AgHgAuS2 in P-1, no. 2 | r²SCAN+rVV10 | net magnetic moment μ 0.00 Bohr magnetons per atom
Be2AlB2 in P-3m1 | r²SCAN | net magnetic moment μ 0.00 Bohr magnetons per atom
Ga2Te3 in Cc, no. 9 | r²SCAN+rVV10 | net magnetic moment μ 0.00 Bohr magnetons per atom
Li2MgAs in F-43m | PBE | net magnetic moment μ 0.00 Bohr magnetons per atom
CsRb3AgSb in Cmcm | r²SCAN | net magnetic moment μ 0.00 Bohr magnetons per atom
Na4Ga3N3 in P3m1, no. 156 | r²SCAN | net magnetic moment μ 0.03 Bohr magnetons per atom
TlNbSeBr4 in C2 | r²SCAN | net magnetic moment μ 0.00 Bohr magnetons per atom
AgHgPS4 in Pc, no. 7 | r²SCAN | net magnetic moment μ 0.00 Bohr magnetons per atom
Sc2CS in R-3m, no. 166 | r²SCAN+rVV10 | net magnetic moment μ 0.00 Bohr magnetons per atom
MgIr2Sn in Fm-3m, no. 225 | r²SCAN | net magnetic moment μ 0.00 Bohr magnetons per atom
Sr3Mg3CuTl2 in P-62m, no. 189 | r²SCAN | net magnetic moment μ 0.10 Bohr magnetons per atom
Li3InN2 in Ia-3, no. 206 | HSE06 | net magnetic moment μ 0.00 Bohr magnetons per atom
Ba2FeTaO6 in Fm-3m, no. 225 | r²SCAN | net magnetic moment μ 0.00 Bohr magnetons per atom
SrMg2Cl6 in P-31m | r²SCANh | net magnetic moment μ 0.00 Bohr magnetons per atom
LiMoO3 in Imm2, no. 44 | PBEsol | net magnetic moment μ 0.00 Bohr magnetons per atom
Ba5Ac2Nb16O40 in Pm, no. 6 | r²SCAN | net magnetic moment μ 0.00 Bohr magnetons per atom